| Compound | Functional | Remark | Bond dissociation energy at 0 K [eV] |
|---|---|---|---|
| the gas-phase dissociation GeH2(SiH3) → GeH(SiH3) + H | CCSD(T)//ωB97X-D3(BJ) | not checked against measurements | 2.57 |
| unimolecular gas-phase decomposition of Al(NCO) to Al + NCO | ωB97M-V//ωB97X-D3(BJ) | not checked against measurements | 5.35 |